DFT results

Mg6STe5 (P31m) was studied in PBEsol, where its bulk modulus equals 39 GPa.

AuBrCs2 (P4/mmm) was studied in PBEsol, where its bulk modulus equals 15 GPa.

Within PET-MAD-S 1.6 (machine-learned potential), F6MgW (Fm-3m) is found to have a bulk modulus of 84 GPa.

Al2CaGe2O8 (P-3) was studied in PET-OMat-S (machine-learned potential), where its bulk modulus equals 89 GPa.